First-principles data

According to DFT-HSE06, Rh2CuSn (Fm-3m) (on the lattice of Rh2CuGe) has a N(E) within ~0.2 eV of EF of 0.259 states/eV per atom and a ⟨vF⟩ of 7.695 10⁵ m/s. According to optB86b-vdW, BaCu3O4 (Cmmm, no. 65) has a N(E) within ~0.2 eV of EF of 0.321 states/eV per atom, a spin polarization P close to the Fermi level of 0.13 % and a maximum local spin moment of 0.227 Bohr magnetons. According to DFT (LDA), CaRhSn (P4/nmm) has a N(E) within ~0.2 eV of EF of 0.705 states/eV per atom. At the HISS level, Ti2Se (P63/mmc) shows a N(E) within ~0.2 eV of EF of 0.411 states/eV per atom. According to DFT-HSE06, BaAgO2 (Cmcm) (on the lattice of BaRhO2) has a N(E) within ~0.2 eV of EF of 0.278 states/eV per atom. At the r2SCAN+SOC level, TiVRu2N2 (Imm2) shows a N(E) within ~0.2 eV of EF of 0.609 states/eV per atom. At the DFT-r2SCAN level, Zr4LiCu (Cmmm, no. 65) shows a N(E) within ~0.2 eV of EF of 0.574 states/eV per atom. According to r2SCAN+SOC, PdPtAgGa (I4/mmm, no. 139) has a N(E) within ~0.2 eV of EF of 0.263 states/eV per atom. According to DFT-r2SCAN, In3GaN3Sb (Pmm2, no. 25) has a N(E) within ~0.2 eV of EF of 0.130 states/eV per atom. According to DFT (LDA), Co2N (Pnnm, no. 58) ([010]–[100] shear strain: +5.4%) has a N(E) within ~0.2 eV of EF of 0.865 states/eV per atom. At the DFT-PBEsol level, BaAuZn2Ga (Imm2, no. 44) shows a N(E) within ~0.2 eV of EF of 0.544 states/eV per atom, an orientationally averaged unscreened plasma frequency of 4.461 eV and a directionally averaged resistivity–mean free path product of 16.54 10⁻¹⁶ Ω m². At the DFT-r2SCAN level, MgRhCuZn (Pmmm, no. 47) shows a N(E) within ~0.2 eV of EF of 0.263 states/eV per atom, a ⟨vF⟩ of 7.007 10⁵ m/s, an orientationally averaged unscreened plasma frequency of 5.627 eV and a directionally averaged resistivity–mean free path product of 12.73 10⁻¹⁶ Ω m². At the rev-vdW-DF2 level, PtPd2 (Cmcm) (-3% uniaxial strain along [001]) shows a N(E) within ~0.2 eV of EF of 1.921 states/eV per atom, an energy relative to the unstrained structure of 3.507 meV atom⁻¹ and a tension-positive uniaxial stress of -2.532 GPa. According to HSEsol+SOC, Sc2CuAg (P4/mmm, no. 123) (remark: doubtful) has a N(E) within ~0.2 eV of EF of 0.537 states/eV per atom and a ⟨vF⟩ of 5.723 10⁵ m/s. According to DFT-r2SCAN, Zr2FeGe (P21/m) has a N(E) within ~0.2 eV of EF of 0.621 states/eV per atom. At the DFT (LDA) level, Sc2SeI4 (I4/mmm, no. 139) shows a N(E) within ~0.2 eV of EF of 1.156 states/eV per atom.